According to r2SCAN, Ca substituting for Gd in Mg3Gd in Fm-3m (1 in 8) (remark: not the ground state; doubtful) has a density of states within about 0.4 eV of the Fermi energy of 0.440 states/eV per atom. At the r²SCAN+SOC level, In4Au3SnBi in P3m1 shows a density of states within about 0.4 eV of the Fermi energy of 0.339 states/eV per atom. According to r²SCAN+rVV10, Zn substituting for Co (5-fold site) in YCo2Ge2 in Cmme (1 in 12) has a density of states within about 0.4 eV of the Fermi energy of 0.599 states/eV per atom. At the LDA level, F-site Br in a sheet of titanium monofluoride (1 in every 18 substituted) shows a density of states within about 0.4 eV of the Fermi energy of 0.378 states/eV per atom. According to r2SCAN, Fe-site Si (site 1 of 2) in orthorhombic iron(II,III) oxide in Cmcm, No. 63 (1 in every 18 substituted) (remark: not the ground state; doubtful: the average over energy may be far from the value at the Fermi level itself, and can even change the other way) has a density of states within about 0.4 eV of the Fermi energy of 0.301 states/eV per atom. According to PBEsol, a neutral Ag antisite on the Al site (next to 2 Ag, 6 Al and 4 Cu) in orthorhombic Ag2CuAl2 in Imm2, No. 44 (35 atoms/cell) has a density of states within about 0.4 eV of the Fermi energy of 0.289 states/eV per atom. At the r2SCAN level, a neutral Al antisite on the Sc site in tetragonal ScCoAl5 in P4/mmm, No. 123 (28 atoms/cell) shows a density of states within about 0.4 eV of the Fermi energy of 0.369 states/eV per atom. At the r2SCAN level, S substituting for P in Ti4CP2N in P-3m1 (1 in 8) shows a density of states within about 0.4 eV of the Fermi energy of 0.375 states/eV per atom. According to MS1, a neutral Ga antisite on the C site in rhombohedral Hf2GaC in R3m, No. 160 (28 atoms/cell) has a density of states within about 0.4 eV of the Fermi energy of 0.411 states/eV per atom. According to HSE06, a neutral H interstitial in Sr3Ca2Al5Sn in P-6m2 (33-atom cell) has a density of states within about 0.4 eV of the Fermi energy of 0.354 states/eV per atom. According to r2SCAN, rhombohedral MgSnIn4Se8 in R3m, No. 160 has a density of states within about 0.4 eV of the Fermi energy of 0.192 states/eV per atom. According to PBEsol, triclinic Fe11Ni2Co2Pt in P1, No. 1 (dopants close together) has a density of states within about 0.4 eV of the Fermi energy of 0.929 states/eV per atom, a spin polarization around the Fermi energy of -32.30 %, a total spin magnetic moment of the cell of 33.44 Bohr magnetons and a highest spin moment of any atom of 2.673 Bohr magnetons. According to HSE06, a neutral Eu-site vacancy (next to 3 Cu, 6 P and 3 Zn) in trigonal Eu3Cu2Zn2P4 in P-3m1, No. 164 (33 atoms/cell) has a density of states within about 0.4 eV of the Fermi energy of 0.445 states/eV per atom, a spin polarization around the Fermi energy of 80.90 %, a total spin magnetic moment of the cell of 54.74 Bohr magnetons and a highest spin moment of any atom of 6.865 Bohr magnetons. At the rev-vdW-DF2 level, a neutral Ag antisite on the Au site (site 2 of 2) in hexagonal Au6AgSn in P-6m2, No. 187 (24 atoms/cell) (remark: doubtful) shows a density of states within about 0.4 eV of the Fermi energy of 0.285 states/eV per atom. At the r²SCAN+SOC level, Se-site Sb (next to 1 Ta and 2 W) in a sheet of TaWS2Se2 (1 in every 12 substituted) shows a density of states within about 0.4 eV of the Fermi energy of 0.380 states/eV per atom. At the mBEEF level, orthorhombic ZrIrCo in Imma, No. 74 shows a density of states within about 0.4 eV of the Fermi energy of 1.087 states/eV per atom.